## ZnP2 (space group Pna21)
DFT-LDA results
remark: without LO-TO splitting
highest optical phonon frequency at Γ: 475 cm⁻¹